DFT results

compound & case & functional & remark & result \\
\hline
amorphous HfO2 with 6.7 OH per nm² & reaction MoCl5 → MoCl4* + Cl* at a full inhibitor layer of bis(dimethylamino)dimethylsilane (bound by SiMe2(NMe2)2 + H* → SiC4H12N* + C2H7N; 1.7 per nm²), less one molecule per cell,, 1.19 nm² cell, gas at 10 Pa & transition-state theory on r2SCAN+rVV10 & not checked against measurements; from a constrained structure, not a true saddle; in the adsorbed product the ligand only bridges to the surface; its electronic state is in doubt; no saddle was found; one patch of a glass that a learned potential made; the product can fall back, so it assumes a further step that takes 1 s; with estimated vibrations & log10(r_net / s⁻¹) per site at 250 °C, competing reactions neglected 4.1; log10(r_net / s⁻¹) per site at 400 °C, competing reactions neglected 2.4; log10(r_net / s⁻¹) per site at 550 °C, competing reactions neglected -0.5 \\
bare W(110) surface & reaction Hf(NMe2)4 → Hf(NMe2)3* + NMe2* (Hf(NMe2)4 = tetrakis(dimethylamido)hafnium) at a full inhibitor layer of acetone (bound by acetone → C3H5O* + ½ H2; 4.7 per nm²), 1.48 nm² cell, gas at 10 Pa & transition-state theory on rev-vdW-DF2//r2SCAN+rVV10 & not checked against measurements; a structure isn't fully relaxed; from a constrained structure, not a true saddle; the final products' energy is unknown; with estimated vibrations & log10(r_net / s⁻¹) per site at 150 °C, competing reactions neglected -41.9; log10(r_net / s⁻¹) per site at 250 °C, competing reactions neglected -35.2; log10(r_net / s⁻¹) per site at 350 °C, competing reactions neglected -30.7 \\
a-SiO2 with an OH site density of 4.1 sites/nm² & reaction O-[C3H9Si]* + Mo(MeCp)(CO)2(NO) → O-Mo(CO)2(NO)* + [C3H9Si]MeCp (Mo(MeCp)(CO)2(NO) = dicarbonyl(methylcyclopentadienyl)(nitrosyl)molybdenum) at a full inhibitor layer of (dimethylamino)trimethylsilane (bound by SiMe3(NMe2) + H* → SiC3H9* + C2H7N; 2.8 per nm²), less one molecule per cell,, 1.45 nm² cell, gas at 10 Pa & transition-state theory on ωB97M-V//r2SCAN+rVV10 & not checked against measurements; a higher saddle may lie on the way; an unconfirmed saddle; one patch of a glass that a learned potential made; the slab has a lower form; with estimated vibrations & log10(r_net / s⁻¹) per site at 150 °C, competing reactions neglected -36.5; log10(r_net / s⁻¹) per site at 250 °C, competing reactions neglected -29.7; log10(r_net / s⁻¹) per site at 350 °C, competing reactions neglected -25.1 \\
bare TiN(100) & reaction MoCl5 → MoCl4* + Cl* at a full inhibitor layer of butanoic acid (bound by nPrCOOH → C4H7O2* + ½ H2; 5.6 per nm²), 1.78 nm² cell, gas at 10 Pa & transition-state theory on r2SCAN+rVV10 & not checked against measurements; a product has no bond to the surface, and might desorb; an unconfirmed saddle; each molecule is taken to wait as the bound ion; the adsorbed precursor is ionized, so this holds only at about one per cell; the product can fall back, so it assumes a further step that takes 1 s; with estimated vibrations & log10(r_net / s⁻¹) per site at 250 °C, competing reactions neglected -20.5; log10(r_net / s⁻¹) per site at 400 °C, competing reactions neglected -16.8; log10(r_net / s⁻¹) per site at 550 °C, competing reactions neglected -16.3 \\